{"formula": "3C-SiC", "sg": "F-43m", "case": "Zn on C's site", "xc": "r²SCAN with HSE06 band edges", "zero-phonon line (ZPL) for electron capture at q = +2 [eV]": 1.22, "E_rel (e⁻ capture at q = +2) [eV]": 0.38, "average phonon energy ⟨ħω⟩ for electron trapping at a defect of charge +2 [meV]": 71, "lower bound on the HR factor for electron capture at charge +2": 5.4, "classical energy barrier to non-radiative electron capture by the defect in charge state +2 [eV]": 0.45, "emission FWHM at 300 K for electron capture in charge state +2 [eV]": 0.42}
{"formula": "In-Ga-Zn oxide (amorphous, 3:1:1 metal atomic ratio)", "case": "O atom (bonded to 4 In; to 3 In and 1 Ga without the defect; 2.18 Å from the defect) at an O vacancy holding one H (charge -1; as H on metal; the missing O was bonded to 3 In and 1 Ga; nearest metals Ga at 1.4 Å, In at 2.0 Å, In at 2.5 Å, In at 3.6 Å and Ga at 3.9 Å)", "xc": "HSE06 on r²SCAN geometries", "remark": "such values missed their lab check; a learned potential made the glass; metals trap two of the electrons, and in HSE06 such forms are almost never as stable as charge +1", "¹⁷O QCC (C_Q) [MHz]": 3.64}
{"formula": "amorphous Si3N4 with 4.3 NH2 and 4.3 NH per nm²", "case": "reaction [C2H3O2]* + Mo(cht)(CO)3 → [C2H3O2]Mo(cht)(CO)2* + CO (Mo(cht)(CO)3 = tricarbonyl(cycloheptatriene)molybdenum) at a full inhibitor layer of acetic acid (bound by AcOH + NH2* → C2H3O2* + NH3; 4.3 per nm²), 1.16 nm² cell", "xc": "rev-vdW-DF2//r²SCAN+rVV10", "remark": "not checked against measurements; its edge-sharing tetrahedra may be unusually reactive; one patch of a glass that a learned potential made; the slab has a lower form", "ΔE, separated reactants → adsorbed products [eV]": 0.69, "ΔE_r for non-interacting reactants going to non-interacting products [eV]": 0.86}
{"formula": "Te-doped polar orthorhombic ZrO2 (Pca2₁) with Te on 6.25% of cation sites", "case": "stress-free, one quasi-random Zr30Te2O64 cell, single domain, axis 1 the long one and 3 along the polarization as counted from fluorite", "xc": "DFT (r2SCAN)", "remark": "not checked against measurements", "piezoelectric modulus d33 [pm/V]": -0.9, "piezoelectric modulus d31 [pm/V]": -4.3, "piezoelectric modulus d32 [pm/V]": -2.2, "piezoelectric modulus d15 [pm/V]": -3.7, "piezoelectric modulus d24 [pm/V]": 8.6, "film piezoelectric modulus d33,f under substrate clamping, along c [pm/V]": -2.84}
{"formula": "o-HfO2 (Pca21) with Ce on 12.5% of cation sites in a clustered arrangement", "case": "stress-free, Hf28Ce4O64 cell", "xc": "DFT (PBEsol)", "remark": "not checked against measurements", "ε_∞ (mean)": 5.49}
{"formula": "amorphous In-Ga-O with In:Ga = 3:1", "case": "In atom (bonded to 5 O at 2.08 to 2.17 Å), defect-free, quenched sample 4", "xc": "LAK on r²SCAN geometries", "remark": "such values missed their lab check, which had only other elements; a learned potential made the glass", "¹¹⁵In nuclear quadrupole coupling constant (C_Q) [MHz]": 186}
{"formula": "single Cu adatom at an Ni-substituted B-type step of Cu(111), with every second edge atom replaced by Ni", "xc": "r²SCAN+rVV10", "remark": "this method missed its lab check on metal adatoms; the added element's arrangement is assumed", "adsorption energy at the base of the step, with respect to an isolated atom (negative means binding) [eV]": -3.914}
{"formula": "bare (-111) surface of monoclinic ZrO2", "case": "Hf atom (bonded to 4 N, and to 2 O of the surface) of intact adsorbed Hf(NMe2)4, coverage 0.75 per nm²", "xc": "PBEsol ΔSCF on r²SCAN+rVV10 geometries", "remark": "its lab check passed, but had no case like this; its calibration, in a metal, may not carry over; less sure for a transition metal in a compound", "BE(Hf 4f7/2) relative to E_vac of the surface prior to adsorption (single-line experimental calibration) [eV]": 20.14}
{"formula": "cleavage of free W(CO)2(N2)⁺ into W(CO)2 and N2 with the charge remaining on W(CO)2", "xc": "ωB97M-V//ωB97X-D3(BJ)", "remark": "not checked against measurements; unsure, as CCSD(T) disagrees; a ground state's spin is unsure", "dissociation energy D_0 [eV]": 1.08}
{"formula": "tetragonal SnO2 (P42/mnm) with 3.12% of the O atoms replaced by H (1.7×10²¹ cm⁻³)", "case": "periodic array of neutral dopants, at the undoped r2SCAN lattice, no spin-orbit coupling", "xc": "HSE06 on r²SCAN geometries", "remark": "this method missed its lab check", "electron optical effective mass [m0]": 0.569, "ω_p (unscreened) [eV]": 2.04}
{"formula": "amorphous TiO2 surface bearing 4.1 OH groups per nm²", "case": "inhibitor layer of ethanol (bound by EtOH + OH* → C2H5O* + H2O), 1.46 nm² cell", "xc": "HSE06-D3(BJ)//r²SCAN+rVV10", "remark": "r2SCAN+rVV10 missed its lab check on layers' densities and losses; one patch of a glass that a learned potential made; sensitive to the site", "maximum coverage before sites run out or added molecules gain over 0.6 eV less than the first [molecules per nm²]": 4.1}
{"formula": "Al0.75Sc0.25N (wurtzite), Ga content 8.33% of cation sites", "case": "(0001) film at 0% biaxial strain, one quasi-random Al32Sc12Ga4N48 cell, single domain", "xc": "DFT (PBEsol)", "remark": "not checked against measurements", "elastic stiffness constant C11 [GPa]": 309, "elastic stiffness constant C12 [GPa]": 144, "elastic stiffness constant C13 [GPa]": 126, "elastic stiffness constant C33 [GPa]": 232, "elastic stiffness constant C44 [GPa]": 95}
{"formula": "Yb replacing Al at the 180° (10-10) DW in wurtzite-phase AlN", "case": "the zigzag inversion boundary IDB*, charge 0, one defect per 185 Å² of wall", "xc": "LDA on r²SCAN+rVV10 geometries", "remark": "not checked against measurements", "defect–domain-wall binding energy (positive = attractive) [eV]": 0.074, "magnitude of the energy change of the defect from one domain to the other [eV]": 0.000}
{"formula": "gas-phase dissociation MnCpF⁺ → MnCp⁺ + F", "xc": "ωB97M-V//ωB97X-D3(BJ)", "remark": "not checked against measurements", "dissociation energy D_0 [eV]": 3.96}
{"formula": "SiClCH3* → SiCH3* + Cl* on the Si-terminated (10-11) surface of hexagonal MoSi2", "xc": "r²SCAN+rVV10//rev-vdW-DF2", "remark": "not checked against measurements", "ΔE_rxn (species adsorbed separately) [eV]": -0.58}
{"formula": "layered hexagonal (held flat) AlN with Ca on 8.33% of the cation sites and O on 8.33% of the anion sites", "case": "stress-free, one quasi-random Al44Ca4N44O4 cell", "xc": "DFT (PBEsol)", "remark": "not checked against measurements", "cell length a [Å]": 3.342, "lattice constant c [Å]": 4.238}
{"formula": "Mn at the Σ3(111)[1-10] symmetric tilt CTB of fcc Rh", "case": "substituting for Rh, 5.33 solute atoms per nm²", "xc": "DFT (PBEsol)", "Mn impurity moment [μB]": 2.84}
{"formula": "OH adsorbed on Mo(110), with half a layer of O in threefold hollows (2×1)", "case": "coverage 0.89 per nm², intact", "xc": "RPA@PBEsol//r²SCAN+rVV10", "remark": "not checked against measurements", "adsorption energy (negative if bound) [eV]": -3.85}
{"formula": "reconstructed, F-bearing fluorinated wurtzite ZnO(10-10) after substitution of F for O (3.0 O sites per nm², 2 F per site)", "case": "1.34 nm² cell", "xc": "r²SCAN+rVV10", "remark": "a rebuilt layer, which a real surface needn't reach", "E_vac(modified) − E_vac(unmodified), each relative to the potential deep in the slab [eV]": 0.12}
{"formula": "model SiOCH: methylated a-SiO2, 2.8 Si-CH3 nm⁻², 1.4 OH nm⁻²", "case": "reaction O-H* + SiMe3(NEt2) → O-SiMe3* + HNEt2 (SiMe3(NEt2) = (diethylamino)trimethylsilane), 1.45 nm² cell", "xc": "optB88-vdW//r²SCAN+rVV10", "remark": "r2SCAN+rVV10 missed its lab check on barriers; one patch of a glass that a learned potential made; the slab may have a lower form", "reaction barrier from the adsorbed state [eV]": 0.41, "ΔE‡ relative to the separated reactants [eV]": -0.65}
{"formula": "GaN", "sg": "P63mc", "case": "Sn on Ga's site at the threading edge (a-type) dislocation, Burgers vector 1/3⟨11-20⟩, line along [0001], glide plane (1-100), core structure: 5/7 ring, one defect per 10.4 Å of line", "xc": "DFT (r2SCAN)", "remark": "this method missed its lab check in Si", "E_b to the dislocation (E_b > 0 attractive), E_F − E_VBM = 1.14 eV [eV]": 0.60, "E_b to the dislocation (E_b > 0 attractive), E_F − E_VBM = 1.99 eV [eV]": 1.32}
{"formula": "c-CH(CH3)CH2CH2CH2CH2 on HfN(100) with mixed Hf/N termination", "xc": "rev-vdW-DF2", "remark": "this method missed its lab check; the program warned about an electronic state", "adsorption energy E_ads (negative = bound) [eV]": -0.57, "E_form using CH4 gas and H2 gas as references [eV]": 3.43}
{"formula": "In-Ga-Zn oxide (amorphous, 1:4:1 metal atomic ratio)", "case": "In atom (bonded to 5 O; to 6 O without the defect; 3.71 Å from the defect) at interstitial H (charge -1; as a hydroxyl; nearest metals Ga at 2.4 Å, Ga at 2.5 Å, Ga at 2.9 Å, In at 3.1 Å and Ga at 3.3 Å)", "xc": "LAK on r²SCAN geometries", "remark": "such values missed their lab check, which had only other elements; a learned potential made the glass; metals trap two of the electrons, and in HSE06 such forms are almost never as stable as charge +1", "¹¹⁵In nuclear quadrupole coupling constant (C_Q) [MHz]": 248}
{"formula": "pristine Ru(0001)", "case": "reaction RuCpEt(CO)2 → Ru(C5H5)Et(CO)* + CO* (RuCpEt(CO)2 = dicarbonyl(cyclopentadienyl)(ethyl)ruthenium) at a full inhibitor layer of acetylacetone (enol) (bound by Hacac → C5H7O2* + ½ H2; 2.5 per nm²), less one molecule per cell,, 1.57 nm² cell, gas at 10 Pa", "xc": "transition-state theory on optB88-vdW//r²SCAN+rVV10", "remark": "not checked against measurements; from a constrained structure, not a true saddle; the top may be a constrained point on the way into the layer; with estimated vibrations", "log10 of the first-order rate constant for reaction of the adsorbed species, in s⁻¹, at 250 °C": 4.8}
{"formula": "AlCTa2", "sg": "P63/mmc", "case": "Co diffusion via vacancies, on Al's site, paired with a vacancy of Al", "xc": "PBEsol on r²SCAN geometries", "remark": "the same calculation in r2SCAN missed its lab check; a lower path may be missing", "diffusion activation energy at constant vacancy concentration [eV]": 0.79}
{"formula": "Langmuir–Hinshelwood step Cl* + Si3H8* → SiH3SiH2SiH2* + HCl* over silicon-terminated C49-TiSi2(021) (a < c < b cell)", "xc": "harmonic transition-state theory on RPBE//rev-vdW-DF2", "log10 of the reverse rate coefficient in s⁻¹ per surface site at 300 °C, for unit coverages of the reacting species": 4.4}
{"formula": "a 3-layer stack of WS2 in AbA BcB AbA stacking", "case": "sites lettered from the bottom, anions in capitals", "xc": "rev-vdW-DF2 with spin-orbit coupling", "remark": "not checked against measurements", "avg. ESP at layer 2 atoms minus avg. ESP at layer 1 atoms (bottom-up numbering) [mV]": -50.8, "avg. ESP at layer 3 atoms minus avg. ESP at layer 2 atoms (bottom-up numbering) [mV]": 50.8}
{"formula": "low-density amorphous structure of InGaZnO4 at 5.53 grams per cubic centimetre", "case": "In atom (with a share of the trapped electrons; neighbours O at 2.13, 2.23 and 2.30 Å; nearest metal Zn at 2.82 Å; 4.48 Å from the defect) at interstitial H (charge -1; as a hydroxyl; nearest metals Zn at 2.3 Å, Zn at 2.4 Å, Ga at 3.0 Å, In at 3.0 Å and Zn at 3.0 Å)", "xc": "DFT (r2SCAN)", "remark": "not checked against measurements; a learned potential made the glass; metals trap two of the electrons, and in HSE06 such forms are almost never as stable as charge +1; includes a lasting rearrangement of the glass; without the cell's charged background, about 0.2 eV higher per unit of positive charge; with the core hole its sign may differ", "initial-state In 1s core-level binding energy shift relative to the In average in the defect-free film [eV]": 0.20, "initial-state chemical shift of the In 1s XPS binding energy from the same atom's defect-free value [eV]": 0.00}
{"formula": "neutral Si–O bond hydrolysis in SiF3–OSiF3 (SiO2 cluster model) in water", "case": "3 further explicit waters, in pure water, associative path", "xc": "ωB97M-V/SMD//B3LYP-D4", "remark": "this method missed its lab check", "reactant complex (RC) electronic energy relative to infinitely separated reactants [kJ/mol]": -33.0, "electronic energy of the first saddle point (Si–O bond formation) measured from the separated reactants [kJ/mol]": -33.1, "relative electronic energy of the first intermediate (adduct, separated reactants = 0) [kJ/mol]": -60.7, "ΔE(TS2, H transfer) relative to separated reactants [kJ/mol]": -56.1, "electronic energy of the second intermediate (adduct) relative to the isolated reactants [kJ/mol]": -66.8, "third-transition-state electronic energy ΔE measured from the isolated reactants (Si–O bond scission accompanied by H transfer) [kJ/mol]": -30.5}
{"formula": "an isolated pair of neutral V and Cu atoms", "case": "lowest electronic state found, relative to the separate atoms", "xc": "scalar-relativistic LDA", "remark": "not checked against measurements", "V(r = 1.8 Å) [eV]": -0.938, "V(r = 2 Å) [eV]": -2.113}
{"formula": "In-Ga-Zn oxide (amorphous, 4:1:1 metal atomic ratio)", "case": "Zn atom (bonded to 4 O; 2.36 Å from the defect) at an O vacancy (charge 0; the missing O was bonded to 1 In, 1 Ga and 2 Zn; nearest metals Ga at 1.6 Å, In at 1.7 Å, Zn at 2.4 Å, Zn at 2.5 Å and Zn at 3.5 Å)", "xc": "HSE06 on r²SCAN geometries", "remark": "such values missed their lab check; a learned potential made the glass; the sign means little, as η is near 1", "⁶⁷Zn quadrupolar coupling constant C_Q [MHz]": 26.7}
{"formula": "Si2H6 adsorbed on hydroxylated hexagonal La2O3(0001) with 10.0 OH per nm²", "case": "coverage 0.83 per nm², intact", "xc": "rev-vdW-DF2//r²SCAN+rVV10", "remark": "not checked against measurements; one of several forms of this termination; the surface is metastable, as it has a lower form", "adsorption energy (negative if bound) [eV]": -0.44}